Computed values

* Fe6Co2Pt3Ni (space group Amm2, no. 38): SevenNet-l3i5 (machine-learned potential) (remark: without LO-TO splitting) maximum zone-center phonon frequency (no LO-TO splitting) 275 1/cm